{"compound": "an O vacancy near the interface of monoclinic HfO2(001) on amorphous SiO2", "system": "0.5 Å into the monoclinic HfO2 from interface 2, total charge 0, reaction: the O vacancy + H2 → 2 H on its cations", "method": "r²SCAN+rVV10", "remark": "one path at one site in one model; not checked against measurements", "energy of the transition state relative to the neutral site alone and H2 in the gas [eV]": 1.34, "energy of the final state relative to the neutral site alone and H2 in the gas [eV]": -1.17}